Computed values

monoclinic Al2GeO5 in C2/c, Cl_i center by r2SCAN, against HSE06's band edges -> donor transition level below the conduction band minimum 2.27 eV, acceptor energy level EA measured from the top of the valence band 3.91 eV, deepest defect level measured from the nearest band edge 2.27 eV
rhombohedral Ru4GeSi3 in R3 by r²SCAN -> net spin moment 0.00 μB/atom
cubic MoO3 in I23, Cu_i center by SCAN (remark: in a cell of 16 atoms) -> ΔV on adding one Cu atom -7.8 Å³
monoclinic Sm9Fe8Ge12O48 in C2, ion: Cu, by: interstitial, directions: 1 by a learned potential (on structures that it relaxed and DFT didn't) -> copper interstitial migration energy along the most favorable pathway (machine-learning potential) 2.35 eV
KNaMg2H6 in R32 by r²SCAN -> volumetric mass density 1.62 g cm⁻³, formation energy with respect to competing phases 12 meV/atom, atomization energy per atom 2.25 eV per atom
cubic Mo3Pd25In4(110) in Pm-3m by r²SCAN -> surface formation energy 1.75 J/m2
orthorhombic FeCo2Si3 in Cmmm by r²SCAN -> theoretical bandgap energy 0.00 eV
orthorhombic SiI2(001) in Pnma by r2SCAN+rVV10 -> ionization potential (IP) 5.26 eV
monoclinic Na2InCr2S6 in C2/m by r²SCAN -> average volume per atom 20.3 Å³/atom
tetragonal BaCo2Ge2 in I4/mmm by r²SCAN -> average surface energy of the equilibrium crystal shape 0.93 J/m2, flatness of the crystal's equilibrium form 1.44, Wulff shape elongation 1, sphericity of the Wulff shape 0.91, formation energy of a 5-nanometer particle -0.172 eV per atom
Ta5Hg in C2/m by r²SCAN -> shear modulus of elasticity 43 GPa, tensile modulus 119 GPa
niccolite (NiAs) by r²SCAN -> compression modulus 149 GPa